According to r2SCAN, In6RhCa2 (space group P-3m1, No. 164) has an abs. cross section per particle volume (small sphere in water, 400–700 nm) of 17 μm²/μm³ and an abs. cross section per particle volume (small sphere in water, 700–1350 nm) of 3.5 μm²/μm³.
According to r2SCAN, ZnNiCo2N (space group P4/mmm, No. 123) has an abs. cross section per particle volume (small sphere in water, 400–700 nm) of 15 μm²/μm³ and an abs. cross section per particle volume (small sphere in water, 700–1350 nm) of 5.8 μm²/μm³.
According to r2SCAN, SnPd2P (space group Pnma, No. 62) has an abs. cross section per particle volume (small sphere in water, 400–700 nm) of 16 μm²/μm³ and an abs. cross section per particle volume (small sphere in water, 700–1350 nm) of 4.4 μm²/μm³.
At the r2SCAN level, SrMgPt (space group P-62m) shows an abs. cross section per particle volume (small sphere in water, 400–700 nm) of 29 μm²/μm³ and an abs. cross section per particle volume (small sphere in water, 700–1350 nm) of 5.4 μm²/μm³.
According to r2SCAN, CoFe2Ti3 (space group P4/mmm, No. 123) has an abs. cross section per particle volume (small sphere in water, 400–700 nm) of 9.0 μm²/μm³ and an abs. cross section per particle volume (small sphere in water, 700–1350 nm) of 4.3 μm²/μm³.
At the r2SCAN level, ZnAg3Sc4 (space group P4/mmm, No. 123) shows an abs. cross section per particle volume (small sphere in water, 400–700 nm) of 25 μm²/μm³ and an abs. cross section per particle volume (small sphere in water, 700–1350 nm) of 9.6 μm²/μm³.
At the r2SCAN level, PtRhY2Si4 (space group Amm2, No. 38) shows an abs. cross section per particle volume (small sphere in water, 400–700 nm) of 19 μm²/μm³ and an abs. cross section per particle volume (small sphere in water, 700–1350 nm) of 7.0 μm²/μm³.
At the r2SCAN level, CuZrGe2 (space group P4/nmm, No. 129) shows an abs. cross section per particle volume (small sphere in water, 400–700 nm) of 13 μm²/μm³ and an abs. cross section per particle volume (small sphere in water, 700–1350 nm) of 4.8 μm²/μm³.
At the r2SCAN level, In4Cu2Ca3 (space group C2/m, No. 12) shows an abs. cross section per particle volume (small sphere in water, 400–700 nm) of 23 μm²/μm³ and an abs. cross section per particle volume (small sphere in water, 700–1350 nm) of 5.0 μm²/μm³.
According to r2SCAN, SnPd2BaAs (space group I4/mmm, No. 139) has an abs. cross section per particle volume (small sphere in water, 400–700 nm) of 28 μm²/μm³ and an abs. cross section per particle volume (small sphere in water, 700–1350 nm) of 8.1 μm²/μm³.
According to r2SCAN, Nb4WIr5 (space group P4/mmm) has an abs. cross section per particle volume (small sphere in water, 400–700 nm) of 8.3 μm²/μm³ and an abs. cross section per particle volume (small sphere in water, 700–1350 nm) of 6.2 μm²/μm³.
At the r2SCAN level, Ba3AuAl4 (space group Pmmn) shows an abs. cross section per particle volume (small sphere in water, 400–700 nm) of 20 μm²/μm³ and an abs. cross section per particle volume (small sphere in water, 700–1350 nm) of 5.8 μm²/μm³.
According to r2SCAN, Pt2AgGa2 (space group P4/mbm) has an abs. cross section per particle volume (small sphere in water, 400–700 nm) of 15 μm²/μm³ and an abs. cross section per particle volume (small sphere in water, 700–1350 nm) of 6.2 μm²/μm³.
According to r2SCAN, Sn2Au3Sb (space group C2/c, No. 15) has an abs. cross section per particle volume (small sphere in water, 400–700 nm) of 18 μm²/μm³ and an abs. cross section per particle volume (small sphere in water, 700–1350 nm) of 4.3 μm²/μm³.
According to r2SCAN, GaAu2Ca (space group Pnma, No. 62) has an abs. cross section per particle volume (small sphere in water, 400–700 nm) of 17 μm²/μm³ and an abs. cross section per particle volume (small sphere in water, 700–1350 nm) of 4.8 μm²/μm³.
According to r2SCAN, Ga5RuSc (space group P4/mmm, No. 123) has an abs. cross section per particle volume (small sphere in water, 400–700 nm) of 14 μm²/μm³ and an abs. cross section per particle volume (small sphere in water, 700–1350 nm) of 5.9 μm²/μm³.
According to r2SCAN, Ga7IrCa2 (space group P-4m2, No. 115) has an abs. cross section per particle volume (small sphere in water, 400–700 nm) of 12 μm²/μm³ and an abs. cross section per particle volume (small sphere in water, 700–1350 nm) of 5.6 μm²/μm³.
At the r²SCAN+rVV10 level, Y2P (space group R-3m, No. 166) shows an abs. cross section per particle volume (small sphere in water, 400–700 nm) of 21 μm²/μm³ and an abs. cross section per particle volume (small sphere in water, 700–1350 nm) of 9.7 μm²/μm³.
According to r2SCAN, Au2CaGe2 (space group I4/mmm, No. 139) has an abs. cross section per particle volume (small sphere in water, 400–700 nm) of 14 μm²/μm³ and an abs. cross section per particle volume (small sphere in water, 700–1350 nm) of 8.8 μm²/μm³.
At the r2SCAN level, Rh5Ni2Fe (space group I4/mmm, No. 139) shows an abs. cross section per particle volume (small sphere in water, 400–700 nm) of 8.7 μm²/μm³ and an abs. cross section per particle volume (small sphere in water, 700–1350 nm) of 2.3 μm²/μm³.
At the r2SCAN level, Zn4PtZr5 (space group P4/mmm, No. 123) shows an abs. cross section per particle volume (small sphere in water, 400–700 nm) of 16 μm²/μm³ and an abs. cross section per particle volume (small sphere in water, 700–1350 nm) of 4.8 μm²/μm³.
At the r2SCAN level, Au4GaBi2Sb (space group P2/m) shows an abs. cross section per particle volume (small sphere in water, 400–700 nm) of 7.6 μm²/μm³ and an abs. cross section per particle volume (small sphere in water, 700–1350 nm) of 1.8 μm²/μm³.
According to r2SCAN, Zn3Ni2Sc2 (space group C2/m, No. 12) has an abs. cross section per particle volume (small sphere in water, 400–700 nm) of 18 μm²/μm³ and an abs. cross section per particle volume (small sphere in water, 700–1350 nm) of 4.7 μm²/μm³.
At the r2SCAN level, MgIrPtZn (space group F-43m) shows an abs. cross section per particle volume (small sphere in water, 400–700 nm) of 20 μm²/μm³ and an abs. cross section per particle volume (small sphere in water, 700–1350 nm) of 5.2 μm²/μm³.
At the r2SCAN level, ScW4Mo5 (space group P4/mmm) shows an abs. cross section per particle volume (small sphere in water, 400–700 nm) of 11 μm²/μm³ and an abs. cross section per particle volume (small sphere in water, 700–1350 nm) of 3.4 μm²/μm³.
At the r²SCAN+rVV10 level, Ta4AgTe8 (space group R-3m, No. 166) shows an abs. cross section per particle volume (small sphere in water, 400–700 nm) of 16 μm²/μm³ and an abs. cross section per particle volume (small sphere in water, 700–1350 nm) of 7.0 μm²/μm³.
At the r2SCAN level, Hf3CoNi2Al3 (space group P-62m) shows an abs. cross section per particle volume (small sphere in water, 400–700 nm) of 12 μm²/μm³ and an abs. cross section per particle volume (small sphere in water, 700–1350 nm) of 3.9 μm²/μm³.
According to r2SCAN, AlIr3Sc4 (space group P4/mmm, No. 123) has an abs. cross section per particle volume (small sphere in water, 400–700 nm) of 18 μm²/μm³ and an abs. cross section per particle volume (small sphere in water, 700–1350 nm) of 4.8 μm²/μm³.
According to r2SCAN, ZnPt4Ba2Sb3 (space group P-4m2, No. 115) has an abs. cross section per particle volume (small sphere in water, 400–700 nm) of 23 μm²/μm³ and an abs. cross section per particle volume (small sphere in water, 700–1350 nm) of 7.6 μm²/μm³.
At the r2SCAN level, ScRhSi2 (space group Pnma) shows an abs. cross section per particle volume (small sphere in water, 400–700 nm) of 9.2 μm²/μm³ and an abs. cross section per particle volume (small sphere in water, 700–1350 nm) of 3.7 μm²/μm³.
At the r2SCAN level, LaIrPtAl2 (space group P4/nmm) shows an abs. cross section per particle volume (small sphere in water, 400–700 nm) of 18 μm²/μm³ and an abs. cross section per particle volume (small sphere in water, 700–1350 nm) of 5.6 μm²/μm³.
At the r2SCAN level, Ni3MgSr2Ge4 (space group P-4m2, No. 115) shows an abs. cross section per particle volume (small sphere in water, 400–700 nm) of 28 μm²/μm³ and an abs. cross section per particle volume (small sphere in water, 700–1350 nm) of 6.6 μm²/μm³.